DFT results

When a defect pair of yttrium on the hafnium site and a vacancy on the oxygen sublattice in HfZrO<sub>4</sub> [Pc] (polar orthorhombic phase, Hf and Zr in alternate (001) planes, charge -1, on the O site with 2 Hf at 2.12 to 2.24 Å and 2 Zr at 2.15 to 2.26 Å, atom: Y with 7 O at 2.17 to 3.03 Å, part of the defect) is calculated with r²SCAN ΔSCF (remark: such values missed their lab check, which had only other elements), the Y 3d core-level binding energy shift relative to substitutional Y on the Hf site in charge state -1 is -0.29 eV, the initial-state Y 3d binding-energy shift with respect to the Y_Hf defect with charge -1 is 0.11 eV and the final-state contribution to the Y 3d core-level shift relative to Y on the Hf site in charge state -1 is -0.40 eV.
When a defect pair of carbon on the phosphorus site and oxygen on the phosphorus site in cubic InP [F-43m] (charge 0, Cs symmetry, local vibrational mode: the 2nd highest of 6) is calculated with DFT (r2SCAN) (remark: the structure may be metastable in r2SCAN), the harmonic vibrational frequency shift on substituting ¹³C for the defect's ¹²C is -19.8 cm^-1.
We ran r²SCAN+rVV10+SOC on C on Se's site beside a vacancy of Se across the layer in free-standing monolayer 2H-MoSe2 (remark: such values missed their lab check) and found that its trap level E<sub>t</sub> − E<sub>v</sub> (0/+) is -0.30 eV, its donor ionization energy (0/+) is 1.76 eV, its ε(+1/0) vs. vacuum is -5.78 eV, its acceptor ionization energy (-/0) is 1.23 eV, its trap depth E<sub>c</sub> − E<sub>t</sub> (-/0) is 0.23 eV and its ε(0/-1) vs. vacuum is -4.25 eV.
When penetration of atomic boron into the silicon-terminated (021) surface of ZrSi<sub>2</sub> (axes c < a < b, 1.6 B atoms/nm², from its most stable site on the surface to that up to 2.58 Å deep) is calculated with RPBE + harmonic transition-state theory on rescaled rev-vdW-DF2 geometries and vibrations (remark: not checked against measurements; the saddle leads to a state with a displaced host atom), the lg(k/s⁻¹) at 200 °C is -0.3, the lg(k/s⁻¹) at 300 °C is 2.1 and the lg(k/s⁻¹) at 400 °C is 3.7.